First-principles data

Task: estimate the PBEsol ΔSCF on HSE06 geometries result for an O atom (bonded to 1 H at 0.97 Å and 2 Si at 1.74 to 1.87 Å; bonded to the added H; 1.0 Å into the amorphous SiO2 from the interface) at interstitial H (charge +1; 1.2 Å into the amorphous SiO2 from the interface) in a stack of SiO$_{2}$ on Si$_{0.75}$Ge$_{0.25}$(110) pseudomorphic to Si (remark: atoms' shifts narrowly missed their lab check; one small model of the interface).
Answer: change in the same atom's O 1s binding energy on introducing the defect 3.05 eV, initial-state O 1s binding energy shift relative to the same atom in the defect-free structure 2.88 eV and final-state term of ΔE$_{B}$(O 1s) relative to the same atom in the defect-free model 0.17 eV

Q: What does HSE06 ΔSCF on r2SCAN geometries give for C on O's site next to Ti on Zr's site in monoclinic ZrO2 in P21/c (charge -2, on the O site with 4 Zr at 2.15 to 2.27 Å, atom: O with 2 Zr at 2.01 to 2.09 Å and 1 Ti at 2.30 Å, 2.3 Å from the defect) (remark: such values missed their lab check)?
A: The O 1s BE shift referenced to the same crystallographic site in the pristine host is -0.91 eV and the O 1s XPS chemical shift vs. the mean of all oxygen sites in the defect-free crystal is -1.16 eV.

Q: What does PBEsol ΔSCF on r2SCAN+rVV10 geometries give for an O atom (in Cl3MoO; bonded to Mo, and to Ir of the surface) of reacted MoOCl4 (split into Cl3MoO (on Ir and O) and Cl (on Ir)) on Ir(111), with a quarter layer of O in fcc hollows (2×2) (coverage 0.98 per nm²) (remark: not checked against measurements; other products may be lower)?
A: The BE(O 1s) + Φ(adsorbate-free surface) − BE(O 1s, O bonded to Mo in MoOCl$_{4}$ gas) is -2.82 eV.

Task: estimate the LAK ΔSCF on r2SCAN geometries result for an O atom (of a hydroxyl; neighbours Ga at 1.85 Å (which has 4 O), Zn at 2.13 Å (5 O); H at 0.981 Å; 0.98 Å from the defect) at interstitial H (charge -1; as a hydroxyl; nearest metals Ga at 2.3 Å, Ga at 2.5 Å, Ga at 2.6 Å, Zn at 2.7 Å and Ga at 2.9 Å) in a-GaZnO (Ga:Zn = 5:1) (remark: a learned potential made the glass; metals trap two of the electrons; without the cell's charged background, about 0.2 eV higher per unit of positive charge).
Answer: O 1s BE shift vs. mean O BE of the defect-free film 0.83 eV

Q: What does LAK ΔSCF on r2SCAN geometries give for an O atom (of a hydroxyl; neighbours In at 2.16 Å (which has 6 O), In at 2.17 Å (5 O), In at 2.33 Å (5 O); H at 0.990 Å; 0.99 Å from the defect) at interstitial H (charge +1; as a hydroxyl; nearest metals In at 2.6 Å, In at 2.6 Å, In at 2.7 Å, Zn at 2.8 Å and Zn at 2.9 Å) in a-InZnO (In:Zn = 2:1) (remark: a learned potential made the glass; without the cell's charged background, about 0.2 eV higher per unit of positive charge)?
A: The O 1s BE shift vs. mean O BE of the defect-free film is 2.14 eV.

Q: What does HSE06 ΔSCF give for an O atom (bonded to 1 C at 1.47 Å and 1 Si at 1.65 Å with an angle of 111°; 2.1 Å from the defect's centre; 0.5 Å into the amorphous SiO2 from the interface) at an O vacancy (charge +2; 0.6 Å into the amorphous SiO2 from the interface) in a stack of SiO$_{2}$/4H-SiC(11$\bar{2}$0) (remark: atoms' shifts narrowly missed their lab check; one small model of the interface)?
A: The change in the same atom's O 1s binding energy on introducing the defect is 2.01 eV.

Task: estimate the LAK ΔSCF on r2SCAN geometries result for an O atom (neighbours Zn at 1.93 Å (which has 4 O), Zn at 1.97 Å (4 O), In at 2.15 Å (5 O), In at 2.24 Å (6 O)) in a-InZnO (In:Zn = 1:3) (pristine structure from quench run 6) (remark: not checked against measurements; a learned potential made the glass).
Answer: O 1s BE shift vs. mean O BE of the defect-free film 0.61 eV

Q: What does LAK ΔSCF on r2SCAN geometries give for an O atom (of a hydroxyl; neighbours Ga at 1.90 Å (which has 5 O), Ga at 2.10 Å (6 O); H at 0.973 Å; 0.97 Å from the defect) at interstitial H (charge +1; as a hydroxyl; nearest metals Ga at 2.3 Å, Ga at 2.6 Å, Ga at 2.7 Å, Ga at 2.7 Å and Ga at 2.9 Å) in Ga$_{2}$O$_{3}$ with an amorphous structure (remark: a learned potential made the glass; without the cell's charged background, about 0.2 eV higher per unit of positive charge)?
A: The O 1s BE shift vs. mean O BE of the defect-free film is 1.45 eV.